At the PBEsol level, BaAu<sub>4</sub>Sb<sub>2</sub> (R-3m, No. 166) shows a volume of 23.6 Å³/atom. At the PET-OMat-S+D3(BJ) (machine-learned potential) level, Hf2SnS2Se4 (P3m1) (at 2 GPa) shows a volume of 22.7 Å³/atom. At the PET-OMat-S (machine-learned potential) level, PbSi7C2 (Imm2) shows a shear modulus (Hill average) of 44.97 GPa, a Young's modulus (Hill average) of 116.1 GPa, a Poisson's ratio (Hill average) of 0.291, a longitudinal speed of sound in a polycrystal of 5.910 km/s, a transverse speed of sound in a polycrystal of 3.209 km/s and an elastic Debye temperature of 420.7 K. At the PBEsol level, MgLu2SiO6 (R-3) (remark: without LO-TO splitting) shows a highest zone-center phonon of 761 cm-1.